First-principles data

Calculations on AlZr₂N MAX phase with DFT-r2SCAN yield a resistivity at 300 K of 24 μΩ cm. Calculations on ZrYAs₂ (R3̄m) with DFT-r2SCAN yield a resistivity at 300 K of 27 μΩ cm.